First-principles data

PBE0 predicts that Na7EuBe8SiO4(AsO4)7 in #5 (remark: the magnetic order is undecided) has a magnetic moment of 0.1 μB/atom.

r²SCAN gives Ru2Pd in #164 a magnetic moment of 0.0 μB/atom.

r²SCAN predicts that HgCdIn6Ge6Sb2O28 in #1 has a magnetic moment of 0.0 μB/atom.

r²SCAN predicts that Na2CdSiSe4 in #31 has a magnetic moment of 0.0 μB/atom.

PBEsol gives B2 HfIr in Pm-3m a magnetic moment of 0.0 μB/atom.

r²SCAN gives Ti20SnGeS36 in #156 a magnetic moment of 0.0 μB/atom.

r2SCAN+rVV10 gives K2Hg in P63/mmc a magnetic moment of 0.0 μB/atom.

r²SCAN gives CuSbS2 in P3m1 a magnetic moment of 0.0 μB/atom.

r²SCAN gives Ba3Y2Zr2Si16N28 in P3m1 a magnetic moment of 0.0 μB/atom.

r2SCAN+rVV10 gives Ba2Sr2SiTe2 in #24 a magnetic moment of 0.0 μB/atom.

r²SCAN gives Pd15Te4 in I-43d a magnetic moment of 0.0 μB/atom.

r²SCAN gives Hf3GaC in #63 a magnetic moment of 0.0 μB/atom.

r2SCAN+rVV10 predicts that InMoO2 in #11 has a magnetic moment of 0.0 μB/atom.

r2SCAN+rVV10 predicts that Mg2SnP2 in P-3m1 has a magnetic moment of 0.0 μB/atom.

r2SCAN+rVV10 gives cesium monosilicide in #88 a magnetic moment of 0.0 μB/atom.

r²SCAN gives Li3Y4Mg29 in P3m1 a magnetic moment of 0.0 μB/atom.

r²SCAN gives Co2Pt7 in #162 a magnetic moment of 0.7 μB/atom.

HSE06 gives orthorhombic bismuth triborate a magnetic moment of 0.0 μB/atom.

r²SCAN gives Ta2RhAu in #129 a magnetic moment of 0.0 μB/atom.

r²SCAN gives Sn3Ge(HPO3)4 in P1 a magnetic moment of 0.0 μB/atom.

r2SCAN+rVV10 predicts that Ge in P6122 has a magnetic moment of 0.0 μB/atom.

r²SCAN predicts that Ti12N in #162 has a magnetic moment of 0.0 μB/atom.

r2SCAN+rVV10 predicts that Sc3TaC3 in #11 has a magnetic moment of 0.0 μB/atom.

r²SCAN predicts that Ti13Sn8N7 in #160 has a magnetic moment of 0.0 μB/atom.